First-principles data

amorphous In-Ga-Zn-O (In:Ga:Zn = 1:2:1), O atom (bonded to 1 In, 2 Ga and 1 Zn; 3.82 Å from the defect) at an O vacancy holding one H (charge +1; as H on metal; the missing O was bonded to 1 In, 1 Ga and 1 Zn; nearest metals Ga at 1.7 Å, Zn at 1.9 Å, In at 2.9 Å, Zn at 3.5 Å and Ga at 3.5 Å) by LAK on r2SCAN geometries (remark: such values missed their lab check; a learned potential made the glass; includes a lasting rearrangement of the glass) -> C_Q(¹⁷O) 4.24 MHz
clean W(110), reaction Hf(NMe2)4 → C8H23HfN4* + H* (by C-H scission; Hf(NMe2)4 = tetrakis(dimethylamido)hafnium) at a full inhibitor layer of hexanethiol (bound by HexSH → C6H13S* + ½ H2; 6.1 per nm²), less one molecule per cell,, in-plane cell area 1.48 nm², pressure of the gas 10 Pa by transition-state theory on r2SCAN+rVV10 (remark: not checked against measurements; from a constrained structure, not a true saddle; the final products' energy is unknown; the inhibitors move aside, over an unknown barrier; the reference layer relaxed to a lower form; with estimated vibrations) -> log10 of net reaction events per site per second at 150 °C, disregarding competing reactions -64.5, log10 of net reaction events per site per second at 250 °C, disregarding competing reactions -53.5, log10 of net reaction events per site per second at 350 °C, disregarding competing reactions -46.0
one Zr atom on free-standing monolayer 1H-NbS2 with one S vacancy in the upper face by RPBE on rev-vdW-DF2 geometries (remark: not checked against measurements) -> permeation barrier through the sheet from the upper side, relative to the adsorption site where the atom lands 1.53 eV, penetration barrier from below, relative to the landing site 1.88 eV
HCl adsorbed on Rh(111) by rev-vdW-DF2 -> nearest surface Rh distance from adsorbate Cl 2.55 Å, d(Cl–H) in the adsorbate 1.31 Å
Ru2Si (space group Pnma), O substituting for Ru in an off-center position, 4c Ru position, closest atom Si at 2.44 Å by PBEsol + defect scattering theory (remark: not checked against measurements; another form has nearly the same energy) -> direction-averaged residual resistivity per atomic percent in the dilute limit 53.3 μΩ cm per at.%
W cluster with 5 atoms on Cu(111), most stable three-dimensional or standing geometry by r2SCAN+rVV10 -> shortest intracluster W–W distance 2.45 Å, shortest adsorbate–Cu(surface) distance 2.46 Å, sum of the Bader charges of the cluster atoms 1.02 e, m_s of the cluster (Hirshfeld, net) 0.8 Bohr magnetons, cluster/support interaction energy with the isolated cluster kept at its adsorbed geometry (positive for attraction) 10.13 eV
substitutional H on one Al site 2.3 Å below the Al-terminated θ-CuAl2(001) surface, H sits at the side of the vacancy, whose formation is included by RPBE on rescaled rev-vdW-DF2 geometries (remark: the same calculation in rev-vdW-DF2 missed its lab check on pure metals) -> substitution energy (H taken from gaseous ½ H2, Al returned to solid Al) 1.22 eV, E_seg (vs. equivalent site 4.7 Å deep, negative when this site is preferred) -0.19 eV
IGZO (space group P2/m), Zn-site vacancy (V_Zn), cation-ordered structure, total magnetic moment 1 μB for q = +1 and 0 μB for q = 0 by DD-r2SCAN (remark: one charge is never the lowest (negative U); from an extrapolated curve; such barriers missed their lab check, and real ones can be far lower) -> classical barrier for hole capture at charge state 0 (configuration-coordinate diagram) 0.05 eV